formula, symmetry, theory, remark, mixing enthalpy with respect to P2/m YScInN3 and P2/m YScAlN3 [meV atom⁻¹]
AlInN6Sc2Y2, "P2/m, No. 10", r2SCAN0, doubtful: it includes the strain energy of another functional's geometry, 55.59